monoclinic (P21/c) Hf0.5Zr0.5O2 with Lu on 6.25% of the cation sites and compensating vacancies on 1.56% of the O sites, clamped to the polar phase's (001) plane at 0% biaxial strain, in its own lowest orientation, one quasi-random Hf15Zr15Lu2O63 cell; r²SCAN+rVV10; mean Born effective charge of Lu 3.78 e; mean Born effective charge of Hf 5.14 e; mean Born effective charge of Zr 5.23 e; mean Born effective charge of O -2.59 e
tetragonal (P42/nmc) Hf0.5Zr0.5O2 with Lu on 12.5% of the cation sites and Ta on 12.5% of the cation sites, stress-free, one quasi-random Hf12Zr12Lu4Ta4O64 cell; r²SCAN+rVV10; mean Born effective charge of Lu 3.98 e; mean Born effective charge of Hf 5.33 e; mean Born effective charge of Zr 5.41 e; mean Born effective charge of Ta 6.05 e; mean Born effective charge of O -2.64 e